Computed values

DFT (r2SCAN) gives Ca₂Ga₃Pd in Cm, no. 8 a mass density of 5.30 g/cm³, a ΔE vs. competing phases of -8 meV/atom, an E_coh per atom of 3.50 eV/atom and an electronic density of states at the Fermi level N(E_F) of 0.32 per eV per atom.